DFT results

When TmNi2B2C [I4/mmm] is calculated with optB88-vdW (remark: 4f moments left out), the net magnetic moment μ is 0.00 μB/atom.